Simulation summary

* cubic Ni3Al (Pm-3m, #221), Br bound to the Ni vacancy, relative to the vacancy-free host, Br adjacent to 8 Ni and 4 Al, HBr as Br source and H2 as by-product, pure Ni as reservoir for the removed Ni: r2SCAN (remark: not checked against measurements; run without spin, though r2SCAN would give the crystal moments) dissolution energy neglecting zero-point vibrations 3.41 eV, E_sol (with ZPE) 3.40 eV
* alpha-Al2O3 (R-3c, #167), Hg_Al, charge +1, spin 1, about C3 symmetry, nucleus: O with 4 Al at 1.84 to 2.01 Å, 4.2 Å from the atom with the most spin, mean of 3 alike: r²SCAN on HSE06 geometries oxygen-17 quadrupole coupling constant (QCC) 2.01 MHz, ∫(ρ↑ − ρ↓) dV over the atom's Voronoi cell 0.026 electrons
* amorphous In-Ga-Zn oxide (In:Ga:Zn = 2:1:1), Ga atom (neighbours O at 1.81, 1.83, 1.83 and 1.86 Å; nearest metal Zn at 2.75 Å), defect-free, quenched sample 8: HSE06 ΔSCF on r²SCAN geometries (remark: not checked against measurements; a learned potential made the glass) ΔBE(Ga 2p) relative to the Ga mean in the defect-free film -0.46 eV
* single Al adatom on Si(100)-(2×1), with one OH and one H on each dimer, and every OH on the same side of the row: r²SCAN+rVV10 (remark: this method missed its lab check on metal adatoms; the adatom is only metastable, as it can react with the surface; may depend on the cell and k-mesh) atomic adsorption energy with respect to the isolated atom (negative means binding) -1.789 eV
* two-layer WSSe stack with atomic planes Se, W, S, S, W, Se from bottom to top, under interlayer sliding from AbA BcB into AbA CaC stacking, out-of-plane pressure of 2 GPa, stacking labeled bottom to top, anions in uppercase: LDA (remark: not checked against measurements) lattice parameter fixed to that of the isolated monolayer 3.191 angstrom, change in the electrostatic potential discontinuity, top-side minus bottom-side vacuum 260.1 mV, switchable 2D polarization (half the absolute change in out-of-plane dipole moment per unit area) 1.152 pC/m, interlayer sliding barrier 33.28 meV per unit cell, activation energy per unit area for layer sliding 3.774 meV/Å^2, interlayer shear strength 1038 MPa
* gas-phase formation of NbCl2F3 and HF from NbClF4 and HCl by protonolysis: PBE0-D3(BJ)//ωB97X-D3(BJ) (remark: the same calculation in ωB97M-V missed its lab check on transition metals' reaction enthalpies) ΔH of reaction at 298 K 23.6 kJ/mol
* α-cristobalite SiO2(101) slab bearing 4.9 single silanols (≡Si-OH) per square nanometer of surface, band of the O-H stretch of weakly hydrogen-bonded OH bonded to Si (the highest in wavenumber of 3 such; one mode per cell) at the reacting site after the step O-H* + HfCp2Cl2 → O-Hf(C5H5)2Cl* + HCl, slab model with a cell area of 1.6 nm²: r²SCAN+rVV10 (remark: not checked against measurements; the product may have lower forms) I_IR per cell (E ⊥ surface) 62 km/mol
* amorphous gallium zinc oxide with an atomic Ga:Zn ratio of 5:1, O atom (neighbours Ga at 1.83 Å (which has 4 O), Ga at 1.92 Å (4 O), Ga at 1.96 Å (5 O), Zn at 2.39 Å (5 O); 3.71 Å from the defect) at an O vacancy (charge +2; the missing O was bonded to 3 Ga; nearest metals Ga at 1.9 Å, Ga at 2.6 Å, Ga at 2.8 Å, Ga at 3.0 Å and Ga at 3.0 Å): LAK with a full core hole on r²SCAN geometries (remark: such values missed their lab check; a learned potential made the glass; includes a lasting rearrangement of the glass) O K-edge onset energy relative to that of the same atom in the defect-free cell 0.76 eV, O K-edge XAS spectral centroid relative to that of the same atom in the absence of the defect 0.11 eV
* gas-phase formation of WH4F2 and HF from WH3F3 and H2 by protonolysis: transition-state theory with Eckart tunneling on ωB97M-V//ωB97X-D3(BJ) (remark: this method missed its lab check on rates) high-pressure-limit log₁₀(reaction efficiency per collision) at 100 °C -19.4, high-pressure-limit log₁₀(reaction efficiency per collision) at 200 °C -16.1, high-pressure-limit log₁₀(reaction efficiency per collision) at 300 °C -13.9, high-pressure-limit log₁₀(reaction efficiency per collision) at 400 °C -12.4
* the gas-phase abstraction Rh(MeCp)(chd) + CH3 → Rh(cyclo[C(CH2)CHCHCHCH])(chd) + CH4, chd: 1,3-cyclohexadiene: transition-state theory with Eckart tunneling on PW6B95-D3(BJ)//ωB97X-D3(BJ) (remark: not checked against measurements) base-10 logarithm of the limiting high-pressure rate constant k_∞ in cm³ molecule⁻¹ s⁻¹ at 100 °C -17.2, base-10 logarithm of the limiting high-pressure rate constant k_∞ in cm³ molecule⁻¹ s⁻¹ at 200 °C -16.5, base-10 logarithm of the limiting high-pressure rate constant k_∞ in cm³ molecule⁻¹ s⁻¹ at 300 °C -16.0, base-10 logarithm of the limiting high-pressure rate constant k_∞ in cm³ molecule⁻¹ s⁻¹ at 400 °C -15.5
* CH2CC* → CHCC* + H* on Al/Cu-terminated η2-CuAl(001) (axes b < c < a): rev-vdW-DF2 (remark: not checked against measurements) surface reaction energy ΔE, each adsorbate in its own cell 0.56 eV
* C (Fd-3m), Al on C's site next to B on C's site, charge +1, spin 1/2, about Cs symmetry, nucleus: C with 3 C at 1.50 Å and 1 Al at 1.84 Å, with the most spin: PBEsol on HSE06 geometries (remark: probably depends on the cell's size) carbon-13 contact hyperfine coupling 14.2 MHz, anisotropic ¹³C HFC A_aniso (A∥ = A_iso + 2A_aniso) 19.9 MHz, ∫(ρ↑ − ρ↓) dV over the atom's Voronoi cell 0.161 electrons